DFT results

HfAl2O5 in the amorphous state, reaction Hf-O + NH3 → Hf-NH2 + H-O of one molecule with one Hf-O bond, at one 2.12 Å bond picked as typical, with the attacked Hf bonded to 6 O, and the leaving O to 2 Al and 1 Hf at angles of 117° and 132° to the bond, before the molecule comes by r²SCAN+rVV10 (remark: a learned potential made the glass) -> net charge on the attacked Hf by Bader partitioning 2.68 e, Bader charge on the leaving O atom -1.57 e
Hf2Si2O5N2 in the amorphous state, reaction Hf-O + NH3 → Hf-NH2 + H-O of one molecule with one Hf-O bond, at one 2.24 Å bond picked for a low transition state, with the attacked Hf bonded to 6 O, and the leaving O to 1 Si and 2 Hf at angles of 98° and 142° to the bond, at the transition state by r²SCAN+rVV10 (remark: a learned potential made the glass; other bonds change too) -> net charge on the attacked Hf by Bader partitioning 2.60 e, Bader charge on the leaving O atom -1.49 e, partial charge (Bader) on the molecule's N -1.51 e, Bader charge q(H) of the transferred atom 0.60 e
HfSiO4 in the amorphous state, reaction Hf-O + CH3OH → Hf-OCH3 + H-O of one molecule with one Hf-O bond, reaction product at a typical 2.19 Å bond, attacked Hf 7-fold coordinated by O, leaving O bound to 1 Si and 2 Hf at 87° and 136° to the bond by r²SCAN+rVV10 (remark: a learned potential made the glass; other bonds change too; the attacked bond doesn't fully break) -> net charge on the attacked Hf by Bader partitioning 2.60 e, Bader charge on the leaving O atom -1.49 e, partial charge (Bader) on the molecule's O -1.22 e, Bader charge q(H) of the transferred atom 0.64 e